formula & case & method & remark & E_seg^FS (substitutional site in bulk Cu → as-cleaved surface site, negative = bound) [eV] \\
\hline
F at the Σ3 (112)[1-10] symmetric tilt grain boundary in fcc Cu & one solute atom per 0.63 nm² & DFT-r2SCAN & not checked against measurements & -2.15 \\